crystal, space group, case, method, remark, result
orthorhombic chromium tetraboride, Immm, "crystal structure from r²SCAN, cell edges a, b, c in order of increasing length", HSE06 + Boltzmann transport with a constant mean free path, the same calculation in r2SCAN missed its lab check; the lattice has imaginary phonons at 295 K in one or more functionals; so anisotropic that a polycrystal's value can lie far from the mean, initial slope dρ_H/dB of the ordinary Hall resistivity for B ∥ a at 295 K (negative if electron-like) 17.9 ×10⁻¹⁰ m³/C; low-field ordinary Hall constant at 295 K for a field applied along the b direction (positive if hole-like) -0.889 ×10⁻¹⁰ m³/C; weak-field ordinary Hall constant at 295 K for a c-axis field (positive if hole-like) -43.5 ×10⁻¹⁰ m³/C; orientationally averaged weak-field ordinary Hall coefficient at 295 K -8.82 ×10⁻¹⁰ m³/C
pre-reaction complex of the gas-phase oxidative addition PtCl2(CO) + N2H4 → Pt(NH2)2Cl2(CO), -, singlet state, PW6B95-D3(BJ)//ωB97X-D3(BJ), not checked against measurements, enthalpy relative to the separated reactants at 298 K -204.7 kJ mol⁻¹